Simulation summary

compound, space group, theory, remark, total magnetic moment per atom [μB per atom]
Li2Ni3RhO8 (lithium nickel rhodium oxide), "C2/m, No. 12", r²SCAN+U, -, 0.0
TbFeAl4 intermetallic, "P2_1/m, No. 11", r²SCAN, 4f moments left out, 0.0
Ruddlesden–Popper Sr3V2O7, -, r²SCAN, the magnetic order is undecided, 0.2
Ga2Al4O9 (gallium aluminum oxide), "P-3c1, No. 165", r²SCAN, -, 0.0
iron monouranate, "Pbcn, No. 60", r²SCAN, -, 0.0
YFeW2O8 (yttrium iron tungsten oxide), "P-1, No. 2", r²SCAN+U, -, 0.0
K2LiAlH6, R-3m, r²SCAN, -, 0.0
Tc2Co3Al intermetallic, "Cmmm, No. 65", r²SCAN, -, 1.2